* 4H-carborundum, silver incorporated on the silicon sublattice, Wyckoff 2b site, 4-fold coordinated by C, mean neighbour distance 1.89 Å: DD-RSH-CAM nearest-neighbor Ag-C distance (charge state +2) 2.13 Å, Ag displacement from the ideal lattice site, charge state +2 0.03 Å, nearest-neighbor Ag-C distance (charge state +1) 2.13 Å, Ag displacement from the ideal lattice site, charge state +1 0.01 Å, nearest-neighbor Ag-C distance (charge state 0) 2.15 Å, Ag displacement from the ideal lattice site, charge state 0 0.01 Å
* C in Fd-3m, Ag on C's site: DFT-HSE06 nearest-neighbor Ag-C distance (charge state +2) 1.89 Å, Ag displacement from the ideal lattice site, charge state +2 0.07 Å, nearest-neighbor Ag-C distance (charge state +1) 1.88 Å, Ag displacement from the ideal lattice site, charge state +1 0.06 Å, nearest-neighbor Ag-C distance (charge state 0) 1.89 Å, Ag displacement from the ideal lattice site, charge state 0 0.00 Å